DFT results

According to GW (G0W0 from HSE06), LiZn$_2$ScO$_4$ in Ama2, orthorhombic has a computed band-gap energy of 5.04 eV.